With r2SCAN, we obtain for HfPbGe2O8 (Cmmm) a D_calc of 8.100 g/cm^3, a ⟨d_NN⟩ of 1.935 Å, a cell length a of 6.564 Å, a b of 6.666 Å, a lattice parameter c of 6.175 Å and a ⟨d_NN⟩ (Pb site, 6-fold coordination) of 2.152 Å.
Calculations on Sc4PN3 (Pm-3m) with r2SCAN yield a D_calc of 3.937 g/cm^3, a ⟨d_NN⟩ of 2.371 Å, a cell length a of 4.742 Å, a mean interatomic distance between nitrogen and its 6 nearest neighbouring atoms of 2.371 Å and a mean interatomic distance between phosphorus and its 6 nearest neighbouring atoms of 2.371 Å.
With HSE06, we obtain for MgWO4 (I41/a) a D_calc of 6.862 g/cm^3, a ⟨d_NN⟩ of 1.855 Å, a cell length a of 4.928 Å, a lattice parameter c of 10.85 Å and a ⟨d_NN⟩ (Mg site, 8-fold coordination) of 2.269 Å. Experimentally, MgWO4 (P2/c) has a density of 6.89 g/cm³.
Calculations on AuZn4 (I4/mmm) with r2SCAN yield a D_calc of 10.12 g/cm^3, a ⟨d_NN⟩ of 2.627 Å, a cell length a of 3.355 Å, a lattice parameter c of 13.36 Å and a ⟨d_NN⟩ (Zn site, 12-fold coordination) of 2.816 Å.
With r2SCAN, we obtain for CsLiPtF6 (P312) a D_calc of 4.660 g/cm^3, a ⟨d_NN⟩ of 2.071 Å, a cell length a of 5.266 Å, a lattice parameter c of 6.661 Å and a ⟨d_NN⟩ (Cs site, 6-fold coordination) of 2.949 Å.
Calculations on Au (R-3m) with r2SCAN yield a D_calc of 18.63 g/cm^3, a ⟨d_NN⟩ of 2.890 Å, a cell length a of 2.890 Å, a lattice parameter c of 21.85 Å and a min. NN distance for Au of 2.890 Å. Experiment gives Au (ccp, Fm-3m) a density of 19.32 g/cm³ (293 K).
With r2SCAN, we obtain for Ag3Au2Sn (C2) a D_calc of 12.67 g/cm^3, a ⟨d_NN⟩ of 2.912 Å, a cell length a of 8.775 Å, a b of 5.178 Å, a lattice parameter c of 5.684 Å and a lattice parameter β (conventional cell) of 122.0 °.
With PBEsol, we obtain for GdSeF (P4/nmm) a D_calc of 7.960 g/cm^3, a ⟨d_NN⟩ of 2.622 Å, a cell length a of 3.885 Å, a lattice parameter c of 7.054 Å and a ⟨d_NN⟩ (Se site, 13-fold coordination) of 3.157 Å. As measured, it has a = 3.93, c = 7.08 Å (PbFCl type).